Calculations on the (011) surface of MgNb2O4 in Pbcm (ending in half a plane of Nb over 2 O, MgNb, 2 O and Nb, from the bulk band edges) with HSE06 yield an electron affinity of 2.0 eV.
Calculations on a (112) slab of copper titanium selenide Cu4TiSe4 in I-42m (terminated by 4 Cu over 4 Se, from the bulk band edges) with r2SCAN yield an electron affinity of 3.9 eV.
With HSE06, we obtain for a (01-12) slab of silver ruthenium oxide AgRuO3 in R-3 (terminated by O over Ru, from the bulk band edges) an electron affinity of 5.0 eV.
Calculations on the (100) surface of MgNb2O6 in P42/mnm (ending in 3 O over MgNb2, from the bulk band edges) with r2SCAN yield an electron affinity of 5.3 eV.
Calculations on a (010) slab of gadolinium bismuth oxide Gd3BiO7 in P-1 (terminated by 3 O over Gd, from the bulk band edges) with HSE06 yield an electron affinity of 4.0 eV.
With r²SCAN+rVV10, we obtain for a (100) slab of NH4AgMoS4 in I-4 (terminated by S over S and H, from the bulk band edges) an electron affinity of 4.7 eV.
With HSE06, we obtain for a (110) slab of magnesium mercury selenide MgHg3Se4 in P-43m (terminated by Hg2Se2 over MgHgSe2, from the bulk band edges) an electron affinity of 5.4 eV.
Calculations on a (101) slab of Zn2SnSiAs4 in I-42m (terminated by Sn over As, from the bulk band edges) with r2SCAN yield an electron affinity of 4.1 eV.